DFT results

| crystal | space group | method | result |
|---|---|---|---|
| La3CuSiSe7 | P63, No. 173 | AMSET without the carriers' screening of phonons (r2SCAN's bands fitted to HSE06's, with spin-orbit coupling) | POP share of the total electron scattering rate at 900 K (pure crystal) 97 %; AMSET n-type PF_best/PF_worst at 900 K and the optimal doping for the best axis 3.6; n-type PF_max at 900 K (AMSET, best axis) 8.6 μW/(cm K²); electrical conductivity σ calculated with AMSET for 10¹⁹ cm⁻³ electron doping at 900 K 7 S/cm; μ_e (n = 10¹⁹ cm⁻³, 900 K, AMSET) 5 cm² V⁻¹ s⁻¹ |
| potassium osmium oxide K4OsO6 | R-3c, No. 167 | r2SCAN | cell volume per atom 17 Å^3/atom |